First-principles data

When In₄GaAlSb₆ (space group P3m1, trigonal) is calculated with PBE0, the calculated smallest direct gap is 0.745 eV.
We ran DFT-r2SCAN on Sr₃HfTiO₇ (space group I4mm, tetragonal) (-2.4% biaxial strain in the (001) plane) and found that its calculated smallest direct gap is 2.632 eV.
When Li₄SrCS (space group P-6m2, hexagonal) is calculated with LAK, the calculated smallest direct gap is 1.644 eV.
We ran DFT (LDA) on Na₂PtCl₆ (space group Fm-3m, cubic) and found that its calculated smallest direct gap is 1.466 eV.